{"formula": "rutile GeO2", "case": "under biaxial strain of -2.25% in the (110) plane", "xc": "PET-OMAD-S (machine-learned potential)", "strain energy [meV/atom]": 20.20, "mean in-plane stress (negative in compression) [GPa]": -15.95}
{"formula": "tetragonal Al4P3As", "sg": "I-42m, tetragonal", "case": "-1.2% [001] uniaxial strain", "xc": "DFT-PBEsol", "atomic volume [Å3/atom]": 21.0}
{"formula": "Ga7NP6", "sg": "I-4m2", "xc": "evGW0@r2SCAN", "calculated minimum direct band gap [eV]": 1.744}
{"formula": "orthorhombic Y2SSe2", "sg": "Immm, orthorhombic", "case": "at the lattice parameters of Sc2SSe2", "xc": "DFT-HSE06", "calculated minimum direct band gap [eV]": 1.702}
{"formula": "orthorhombic La3Y3Zn3Mg2Al", "sg": "Imm2, orthorhombic", "xc": "DFT-r2SCAN", "remark": "without LO-TO splitting", "highest-frequency Γ mode without LO–TO splitting [cm-1]": 226}
{"formula": "tetragonal CoSi2", "sg": "I4/mcm, tetragonal", "case": "P = 1.5 GPa", "xc": "optB88-vdW", "lowest optical-branch frequency at the BZ center (negative for an imaginary mode) [cm-1]": 176.0}
{"formula": "tetragonal Ta2Sn", "sg": "I4/mmm, tetragonal", "xc": "HSE12s", "calculated band-gap energy [eV]": 0.00}
{"formula": "monoclinic La2C2N4ClF", "sg": "Pm, monoclinic", "xc": "DFT-PBEsol", "remark": "doubtful: two programs disagree under PBEsol", "conduction-band effective mass [mₑ]": 2.48}
{"formula": "SnGeSi", "sg": "P3m1", "case": "+2% biaxial strain in the (0001) plane", "xc": "DFT-HSE06", "strain energy [meV/atom]": 9.403, "mean in-plane stress (negative in compression) [GPa]": 2.812}
{"formula": "rhombohedral TiV3O6", "sg": "R3, rhombohedral", "xc": "DFT (LDA)", "remark": "doubtful: it includes the strain energy of another functional's geometry", "E_form [eV/atom]": -2.77}
{"formula": "monoclinic Si7C", "sg": "Pm, monoclinic", "case": "at the lattice parameters of Ge7C", "xc": "DFT-r2SCAN", "density of electronic states g(E) within roughly 0.2 eV on either side of the Fermi level [states/eV per atom]": 0.043}
{"formula": "tetragonal Mg2CdZnS4", "sg": "P-42m, tetragonal", "xc": "DFT-PBEsol", "static relative permittivity": 7.9}